Simulation summary

When Fe2O9Sr3Zr (P-3m1) is calculated with r2SCAN+U, the solar-weighted absorptance of an optically thick sample is 74 %, the visible light transmission (VLT) through a 10 nm film is 81 %, the hyperbolic bandwidth is 0.00 eV and the mean imaginary part of the interband dielectric function from 800 to 2500 nm is 8.0.
We ran r2SCAN+rVV10 on BaSn2Sb2 (R-3m) and found that its solar-weighted absorptance of an optically thick sample is 57 %, its visible light transmission (VLT) through a 10 nm film is 25 %, its hyperbolic bandwidth is 0.00 eV and its mean imaginary part of the interband dielectric function from 800 to 2500 nm is 3.8.
When K2RbSb3Sn (Cm) is calculated with r2SCAN+rVV10, the solar-weighted absorptance of an optically thick sample is 68 %, the visible light transmission (VLT) through a 10 nm film is 42 %, the hyperbolic bandwidth is 0.00 eV and the mean imaginary part of the interband dielectric function from 800 to 2500 nm is 1.5.
When GeNiTi (Pnma) is calculated with DFT-r2SCAN, the solar-weighted absorptance of an optically thick sample is 44 %, the visible light transmission (VLT) through a 10 nm film is 21 %, the hyperbolic bandwidth is 0.00 eV and the mean imaginary part of the interband dielectric function from 800 to 2500 nm is 41.
When GaS5Y5 (C2/m) is calculated with DFT-r2SCAN, the solar-weighted absorptance of an optically thick sample is 70 %, the visible light transmission (VLT) through a 10 nm film is 64 %, the hyperbolic bandwidth is 0.00 eV and the mean imaginary part of the interband dielectric function from 800 to 2500 nm is 11.
We ran r2SCAN+rVV10 on Y3RuBr3 (P21/m) and found that its solar-weighted absorptance of an optically thick sample is 69 %, its visible light transmission (VLT) through a 10 nm film is 44 %, its hyperbolic bandwidth is 0.27 eV and its mean imaginary part of the interband dielectric function from 800 to 2500 nm is 4.3.
When AuBaSb (P6_3/mmc) is calculated with r2SCAN+rVV10, the solar-weighted absorptance of an optically thick sample is 58 %, the visible light transmission (VLT) through a 10 nm film is 23 %, the hyperbolic bandwidth is 0.00 eV and the mean imaginary part of the interband dielectric function from 800 to 2500 nm is 8.5.
When Bi2Ir (P2_1/c) is calculated with r2SCAN+rVV10, the solar-weighted absorptance of an optically thick sample is 45 %, the visible light transmission (VLT) through a 10 nm film is 16 %, the hyperbolic bandwidth is 0.00 eV and the mean imaginary part of the interband dielectric function from 800 to 2500 nm is 28.
When Al2CaSi2 (P-3m1) is calculated with DFT-r2SCAN, the solar-weighted absorptance of an optically thick sample is 57 %, the visible light transmission (VLT) through a 10 nm film is 25 %, the hyperbolic bandwidth is 0.02 eV and the mean imaginary part of the interband dielectric function from 800 to 2500 nm is 1.3.
We ran DFT-r2SCAN on CuInSSe (R3m) and found that its solar-weighted absorptance of an optically thick sample is 75 %, its visible light transmission (VLT) through a 10 nm film is 66 %, its hyperbolic bandwidth is 0.00 eV and its mean imaginary part of the interband dielectric function from 800 to 2500 nm is 3.8.
When AsBiHf2 (R3m) is calculated with DFT-r2SCAN, the solar-weighted absorptance of an optically thick sample is 47 %, the visible light transmission (VLT) through a 10 nm film is 21 %, the hyperbolic bandwidth is 0.00 eV and the mean imaginary part of the interband dielectric function from 800 to 2500 nm is 39.
When AgAuBa2P2 (P-6m2) is calculated with r2SCAN+rVV10, the solar-weighted absorptance of an optically thick sample is 63 %, the visible light transmission (VLT) through a 10 nm film is 28 %, the hyperbolic bandwidth is 0.00 eV and the mean imaginary part of the interband dielectric function from 800 to 2500 nm is 4.2.
We ran DFT-r2SCAN on Y2Sc2Ge2C (I4/mmm) and found that its solar-weighted absorptance of an optically thick sample is 53 %, its visible light transmission (VLT) through a 10 nm film is 25 %, its hyperbolic bandwidth is 0.00 eV and its mean imaginary part of the interband dielectric function from 800 to 2500 nm is 19.
We ran DFT-r2SCAN on Cu3AsO4 (I-42m) and found that its solar-weighted absorptance of an optically thick sample is 79 %, its visible light transmission (VLT) through a 10 nm film is 72 %, its hyperbolic bandwidth is 0.00 eV and its mean imaginary part of the interband dielectric function from 800 to 2500 nm is 6.8.
We ran r2SCAN+rVV10 on BaCdPSbYb (Cmc2_1) and found that its solar-weighted absorptance of an optically thick sample is 66 %, its visible light transmission (VLT) through a 10 nm film is 42 %, its hyperbolic bandwidth is 0.00 eV and its mean imaginary part of the interband dielectric function from 800 to 2500 nm is 4.8.
When CGeSc4Sn (Cmcm) is calculated with DFT-r2SCAN, the solar-weighted absorptance of an optically thick sample is 53 %, the visible light transmission (VLT) through a 10 nm film is 26 %, the hyperbolic bandwidth is 0.00 eV and the mean imaginary part of the interband dielectric function from 800 to 2500 nm is 19.
We ran DFT-r2SCAN on Al2H2Sr (P-3m1) and found that its solar-weighted absorptance of an optically thick sample is 58 %, its visible light transmission (VLT) through a 10 nm film is 32 %, its hyperbolic bandwidth is 0.00 eV and its mean imaginary part of the interband dielectric function from 800 to 2500 nm is 6.0.
We ran DFT-r2SCAN on EuP2Zn2 (P-3m1) and found that its solar-weighted absorptance of an optically thick sample is 67 %, its visible light transmission (VLT) through a 10 nm film is 46 %, its hyperbolic bandwidth is 0.00 eV and its mean imaginary part of the interband dielectric function from 800 to 2500 nm is 4.8.
We ran r2SCAN+U+rVV10 on MnTeF2 (R-3m) and found that its solar-weighted absorptance of an optically thick sample is 42 %, its visible light transmission (VLT) through a 10 nm film is 63 %, its hyperbolic bandwidth is 2.13 eV and its mean imaginary part of the interband dielectric function from 800 to 2500 nm is 0.00.
When chromium disilicide (I4/mmm) is calculated with DFT-r2SCAN, the solar-weighted absorptance of an optically thick sample is 55 %, the visible light transmission (VLT) through a 10 nm film is 27 %, the hyperbolic bandwidth is 0.00 eV and the mean imaginary part of the interband dielectric function from 800 to 2500 nm is 7.8.
We ran r2SCAN+rVV10 on InSb2Se3 (P-3m1) and found that its solar-weighted absorptance of an optically thick sample is 55 %, its visible light transmission (VLT) through a 10 nm film is 28 %, its hyperbolic bandwidth is 0.00 eV and its mean imaginary part of the interband dielectric function from 800 to 2500 nm is 6.5.
We ran DFT-r2SCAN on As6Ir7Mg4 (Im-3m) and found that its solar-weighted absorptance of an optically thick sample is 53 %, its visible light transmission (VLT) through a 10 nm film is 23 % and its mean imaginary part of the interband dielectric function from 800 to 2500 nm is 17.
When Mo2TeSe3 (Pm) is calculated with r2SCAN+rVV10, the solar-weighted absorptance of an optically thick sample is 60 %, the visible light transmission (VLT) through a 10 nm film is 38 %, the hyperbolic bandwidth is 0.00 eV and the mean imaginary part of the interband dielectric function from 800 to 2500 nm is 13.
When TmAuGe (P63mc) is calculated with DFT-r2SCAN, the solar-weighted absorptance of an optically thick sample is 49 %, the visible light transmission (VLT) through a 10 nm film is 13 %, the hyperbolic bandwidth is 0.00 eV and the mean imaginary part of the interband dielectric function from 800 to 2500 nm is 14.